Simulation summary

clean Cu(111) surface, reaction RuCp2 → C10H9Ru* + H* (by C-H scission; RuCp2 = bis(cyclopentadienyl)ruthenium) at a full inhibitor layer of 3-hexyne (bound by hexyne → C6H9* + ½ H2; 2.7 per nm²), less one molecule per cell,, 1.48 nm² cell, gas at 10 Pa by transition-state theory on rev-vdW-DF2//r2SCAN+rVV10 (remark: not checked against measurements; an unconfirmed saddle; assumes that the H is carried off; the inhibitors move aside, over an unknown barrier; with estimated vibrations) -> log₁₀ of the net reaction rate per surface site (s⁻¹) at 150 °C, side reactions ignored -7.2, log₁₀ of the net reaction rate per surface site (s⁻¹) at 250 °C, side reactions ignored -5.8, log₁₀ of the net reaction rate per surface site (s⁻¹) at 350 °C, side reactions ignored -4.8
acid dissociation [Ru(HO2)(OH)3(H2O)2] ⇌ [Ru(HO2)(OH)4(H2O)]⁻ + H⁺ in water, ligand, in any protonation state: peroxide by ωB97M-V/C-PCM//B3LYP-D4 with no outer waters and a literature proton hydration energy (remark: the same calculation in ωB97M-V/SMD missed its lab check) -> acidity constant pK_a at 25 °C 6.0
low-density non-crystalline InGaZnO4 (mass density 5.53 g/cm³), Ga atom (bonded to 4 O; to 5 O without the defect; 2.50 Å from the defect) at an O vacancy (charge +2; the missing O was bonded to 2 In and 2 Ga; nearest metals In at 2.3 Å, Ga at 2.5 Å, In at 2.6 Å, Ga at 3.0 Å and Ga at 3.3 Å) by DFT (r2SCAN) (remark: such values missed their lab check; a learned potential made the glass) -> C_Q (e²qQ/h) of ⁷¹Ga -22.0 MHz, electric field gradient asymmetry parameter 0.21
CF4 on OH/H-terminated Si(100)-(2×1), one of each per dimer, with the OH groups all on one side of the dimer row, coverage 0.85 per nm², intact by r2SCAN+rVV10 -> surface preparation energy (distortion to the adsorption geometry) 0.02 eV, adsorbate strain energy (distortion/interaction analysis) 0.00 eV, interaction energy between the distorted adsorbate and distorted surface -0.25 eV, nonlocal dispersion component of E_ads -0.16 eV, adsorption-induced change in zero-point energy 0.02 eV, largest harmonic wavenumber of the adsorbed species 1247 cm⁻¹
layer-ordered wurtzite AlN with B on 8.33% of cation sites, all in every second (0001) cation layer, stress-free, Al44B4N48 cell by r2SCAN+rVV10 -> density ρ 3.305 g/cm3, effective IR-active phonon frequency for E ⊥ c 651 cm⁻¹, effective polar optical phonon frequency parallel to the c axis 631 cm⁻¹
isolated slab of 5 cation layers cut parallel to the (010) plane of β-Ga2O3 (space group C2/m), indexed on a 12.2 × 3.0 × 5.8 Å cell, bare by r2SCAN+rVV10 (remark: not checked against measurements; it may have no barrier to the lower form; only metastable) -> bond length averaged over cation layer 1 counting inward from the surface with the higher vacuum level E_vac 1.834 angstrom, bond length averaged over cation layer 2 counting inward from the surface with the higher vacuum level E_vac 1.890 angstrom, bond length averaged over cation layer 3 counting inward from the surface with the higher vacuum level E_vac 1.936 angstrom, bond length averaged over cation layer 4 counting inward from the surface with the higher vacuum level E_vac 1.935 angstrom, bond length averaged over cation layer 5 counting inward from the surface with the higher vacuum level E_vac 1.833 angstrom
non-crystalline TiO2, over 5 cells of 108 atoms by r2SCAN+rVV10 (remark: a learned potential made the glass) -> density 3.84 g/cm³
tetragonal TiPbO3 (space group No. 99), As_O, on the 1b site with 1 Ti neighbours at a mean 1.76 Å by DFT (r2SCAN) (remark: the spin is unsure) -> As site-projected magnetic moment inside the PAW augmentation sphere, defect charge 0 0.29 Bohr magnetons
electron ionization of gaseous HNCO with neutral loss of CO to leave NH⁺ and 2 free electrons, parent molecule: isocyanic acid by CCSD(T)//ωB97X-D3(BJ) (remark: a ground state's spin is unsure; spin-contaminated) -> thermodynamic threshold energy at 0 K 17.11 eV
m-HfO2, V_O-Ti_Hf associate, charge +1, spin 1/2, on the O site with 3 Hf at a mean 2.08 Å, about C1 symmetry, nucleus: Hf with 6 O at 2.00 to 2.21 Å, 3.56 Å from the atom with the most spin by DD-PBE0 on HSE06 geometries (remark: hardly checked against measurements for such a metal; the isotropic part lacks core polarization) -> isotropic hyperfine coupling constant of ¹⁷⁷Hf -5.09 MHz, axial hyperfine constant b of hafnium-177 with A∥ = a + 2b 0.94 MHz
alpha-Al2O3, As_O, charge 0, spin 1/2, about C2 symmetry, nucleus: O with 4 Al at 1.88 to 1.98 Å, 2.77 Å from the atom with the most spin, mean of 2 alike by PBEsol on HSE06 geometries -> isotropic ¹⁷O HFCC -48.2 MHz, ¹⁷O dipolar hyperfine coupling T (A∥ = a_iso + 2T) -9.55 MHz, ¹⁷O quadrupole coupling constant 1.88 MHz, ∫(ρ↑ − ρ↓) dV over the atom's Voronoi cell 0.073 electrons
Σ29 (423)[11-2] symmetric tilt grain boundary in CsCl-type NiAl by DFT (r2SCAN) (remark: not checked against measurements) -> GB energy 1.244 J/m2, ΔV/A 0.31 angstrom